{"formula": "CdRhCl6", "sg": "R-3", "xc": "MS0", "enthalpy of formation [eV/atom]": -0.70}
{"formula": "SrCoCuGe2", "sg": "I-4m2", "xc": "r²SCAN", "net magnetic moment μ [μ_B/atom]": 0.34}
{"formula": "CrIn2Se2S2", "sg": "Imma", "case": "spins alternating (110) planes", "xc": "HSE06", "net magnetic moment μ [μ_B/atom]": 0.00}
{"formula": "RhNiPt2Al4", "sg": "Imm2", "case": "-1.6% uniaxial strain along [010]", "xc": "r²SCAN", "b [Å]": 5.868, "density ρ [g cm⁻³]": 10.15, "mean nearest-neighbour distance [Å]": 2.572, "mean ε_trans [%]": 0.825}
{"formula": "BaPbNCl", "sg": "Pmm2", "xc": "BEEF-vdW", "D(E) averaged from about 0.2 eV below to about 0.2 eV above EF [states/eV per atom]": 0.291, "mean Fermi speed [10⁵ m/s]": 3.330}
{"formula": "BaAl4", "sg": "I4/mmm", "case": "+1.5% biaxial strain in the (001) plane", "xc": "SCAN", "D(E) averaged from about 0.2 eV below to about 0.2 eV above EF [states/eV per atom]": 0.276, "strain energy Es [meV atom⁻¹]": 3.004, "average of the two in-plane principal stresses (tension taken as positive) [GPa]": 1.450}
{"formula": "Fr2PdF5", "sg": "P4/mmm", "xc": "PET-MAD-S 1.6 (machine-learned potential)", "bulk modulus [GPa]": 31}
{"formula": "Pd8Mn", "sg": "I4/mmm", "case": "spins ferromagnetic", "xc": "HSE06", "net magnetic moment μ [μ_B/atom]": 0.82}
{"formula": "TaMnPd2", "sg": "I4/mmm", "xc": "BEEF-vdW", "remark": "not the ground state", "net magnetic moment μ [μ_B/atom]": 0.69}
{"formula": "In4GaAsSb4", "sg": "Imm2", "xc": "r²SCAN", "a-axis lattice constant [Å]": 4.525, "b [Å]": 4.525, "lattice parameter c [Å]": 31.83, "density ρ [g cm⁻³]": 5.560, "mean nearest-neighbour distance [Å]": 2.742, "shortest As–X distance (X in the first shell) [Å]": 2.691}
{"formula": "InBiSe2", "sg": "Pm", "xc": "PET-OMAD-S (machine-learned potential)", "energy relative to the R3m ordering with 40% unlike pairs [meV atom⁻¹]": 45.70}
{"formula": "Zr4MoN4", "sg": "I4/m", "xc": "r²SCAN", "density ρ [g cm⁻³]": 7.479, "mean nearest-neighbour distance [Å]": 2.225, "a-axis lattice constant [Å]": 7.071, "lattice parameter c [Å]": 4.590, "average Mo-site bond length (4 nearest neighbors) [Å]": 2.242}
{"formula": "Sn2BiNbO6", "sg": "R3", "case": "+3% uniaxial strain along [11-20]", "xc": "HSE06", "remark": "doubtful", "average electron effective mass [m0]": 1.01}
{"formula": "MgB2GeN4", "sg": "I-42m", "xc": "LDA", "average electron effective mass [m0]": 0.59}
{"formula": "MgScAlHfO6", "sg": "R3", "xc": "PBEsol", "static dielectric constant κ": 15.5}
{"formula": "CsHg2GaTe4", "sg": "I222", "xc": "PBEsol", "bulk modulus [GPa]": 14}
{"formula": "Ag2HgSiS4", "sg": "Pmn21", "xc": "GW (G₀W₀@PBEsol)", "strong optical absorption onset E_onset at 10 μm⁻¹ [eV]": 2.789, "reflectance (589 nm) [%]": 22.59, "optical constant n at 589 nm": 2.802, "absorption index k at 589 nm": 0.155, "optical constant n at 193 nm": 2.363, "absorption index k at 193 nm": 1.450}
{"formula": "Ni3Sn", "sg": "Fm-3m", "xc": "OFR2", "enthalpy of formation [eV/atom]": -0.12, "experiment": "Ni3Sn (LT, P63/mmc): formation enthalpy -99.6 kJ/mol (298 K, nominal composition Ni0.74Sn0.26, tin solution calorimetry)"}
{"formula": "Dy2BiO2", "sg": "I4/mmm", "case": "at 10 GPa", "xc": "PBEsol+SOC", "net magnetic moment μ [μ_B/atom]": 1.93}
{"formula": "HgMg3Se3Te", "sg": "P3m1", "xc": "PBEsol", "remark": "without LO-TO splitting", "maximum zone-center phonon frequency (no LO-TO splitting) [cm^-1]": 284}
{"formula": "Sr4CaO5", "sg": "I4/m", "xc": "r²SCAN", "calculated energy gap [eV]": 3.83}
{"formula": "MgZn2", "sg": "C2/c", "case": "+1.5% biaxial strain in the (001) plane, other dimensions held", "xc": "r²SCAN", "mean nearest-neighbour distance [Å]": 2.729, "shortest Zn–X distance (X in the first shell) [Å]": 2.688, "first-shell Zn bond distance (max.) [Å]": 3.188}
{"formula": "CuNi3S4", "sg": "P-43m", "xc": "PBEsol", "VRH Poisson's ratio": 0.324, "polycrystalline longitudinal sound velocity [km/s]": 4.120, "shear sound speed (polycrystalline) [km/s]": 2.104, "Debye temperature from elastic wave velocities [K]": 281.3}
{"formula": "Ti5Fe4Rh", "sg": "P4/mmm", "xc": "AM05", "D(E) averaged from about 0.2 eV below to about 0.2 eV above EF [states/eV per atom]": 0.687, "spin polarization P close to the Fermi level [%]": 8.75, "largest single-site spin moment (m_max) [μ_B]": 0.132}